First-principles data

Within rev-vdW-DF2, a parallel bilayer of MgCl2 on GaS in AbbA AbC stacking (sites lettered from the bottom, anions in capitals, strained to a common lattice) (remark: not checked against measurements) is found to have a stacking energy relative to AbbA BcA of 49.73 meV per unit cell, a van der Waals gap (distance between facing atomic planes) of 3.683 Å and an electrostatic potential difference (vacuum above minus vacuum below) of 46.8 mV. a bilayer of SnSSe (S-Sn-Se from the bottom) on GaSe in AbbA AbC stacking (stacking order: bottom → top, anions: uppercase, in-plane lattices: strained to match) was studied in HSE06-D3(BJ) on r²SCAN+rVV10 geometries (remark: not checked against measurements; sensitive to the layer spacing, which this method didn't relax), where its stacking energy relative to AbbA BcA equals 117.54 meV per unit cell.